Calculated properties

[DFT (r2SCAN)] ZrTiMo [Imma]: mean interband ε2 from 800 to 2500 nm = 52
[DFT (r2SCAN)] CSeTe₂Y₄ [No. 10]: mean interband ε2 from 800 to 2500 nm = 11
[DFT (r2SCAN)] In₅Rh₆Zr [No. 65]: mean interband ε2 from 800 to 2500 nm = 25
[DFT (r2SCAN)] Nb2CuSn [P4/mmm]: mean interband ε2 from 800 to 2500 nm = 35
[DFT (r2SCAN)] Mg₅Ru [No. 12]: mean interband ε2 from 800 to 2500 nm = 33
[DFT (r2SCAN)] Al₈PtY₂ [No. 123]: mean interband ε2 from 800 to 2500 nm = 23
[DFT (r2SCAN)] Ge₃Ru₂Tm₃ [No. 63]: mean interband ε2 from 800 to 2500 nm = 25
[DFT (r2SCAN)] Ga₄Ir₂LaRh [No. 166]: mean interband ε2 from 800 to 2500 nm = 30
[DFT (r2SCAN)] AgGa₂Sc₃ [No. 164]: mean interband ε2 from 800 to 2500 nm = 23
[DFT (r2SCAN)] Sc₂Se [No. 194]: mean interband ε2 from 800 to 2500 nm = 13
[DFT (r2SCAN)] B₂BeRh₅Sc₂ [No. 127]: mean interband ε2 from 800 to 2500 nm = 22
[DFT (r2SCAN)] N₂SU₂ [No. 164]: mean interband ε2 from 800 to 2500 nm = 13
[DFT (r2SCAN)] CuLa₂N [No. 63]: mean interband ε2 from 800 to 2500 nm = 16
[DFT (r2SCAN)] Pd2Ag2Bi [C2/m]: mean interband ε2 from 800 to 2500 nm = 32
[r2SCAN+rVV10] La₂NSn [No. 66]: mean interband ε2 from 800 to 2500 nm = 20
[DFT (r2SCAN)] Ga₂Zr₃ [No. 127]: mean interband ε2 from 800 to 2500 nm = 44
[DFT (r2SCAN)] CaScNi2Si4 [Amm2]: mean interband ε2 from 800 to 2500 nm = 23
[DFT (r2SCAN)] As₂BiSc₄ [No. 63]: mean interband ε2 from 800 to 2500 nm = 13
[DFT (r2SCAN)] B₂Rh₅Sc₂Zn [No. 127]: mean interband ε2 from 800 to 2500 nm = 26
[DFT (r2SCAN)] CGaZr₂ [No. 160]: mean interband ε2 from 800 to 2500 nm = 25
[DFT (r2SCAN)] B₃Ta [No. 12]: mean interband ε2 from 800 to 2500 nm = 39
[DFT (r2SCAN)] Ir₅Nb₄Zn [No. 123]: mean interband ε2 from 800 to 2500 nm = 24
[DFT (r2SCAN)] Hf₄Ru₃Zn [No. 47]: mean interband ε2 from 800 to 2500 nm = 27
[DFT (r2SCAN)] Sc2Pt2Al3Si [Cm]: mean interband ε2 from 800 to 2500 nm = 25
[DFT (r2SCAN)] Pd2Ag2AuIn2 [C2/m]: mean interband ε2 from 800 to 2500 nm = 33
[DFT (r2SCAN)] La2Pt3InSi4 [P-4m2]: mean interband ε2 from 800 to 2500 nm = 21
[DFT (r2SCAN)] V2CrFe [P4/mmm]: mean interband ε2 from 800 to 2500 nm = 32
[DFT (r2SCAN)] B₄Fe₃Mn [No. 25]: mean interband ε2 from 800 to 2500 nm = 30
[DFT (r2SCAN)] RhTiZn₂ [No. 11]: mean interband ε2 from 800 to 2500 nm = 42
[DFT (r2SCAN)] BSb₃Ti₅ [No. 193]: mean interband ε2 from 800 to 2500 nm = 39
[DFT (r2SCAN)] niobium digermanide (NbGe₂) [No. 139]: mean interband ε2 from 800 to 2500 nm = 25
[DFT (r2SCAN)] ZnZr₂ [No. 139]: mean interband ε2 from 800 to 2500 nm = 29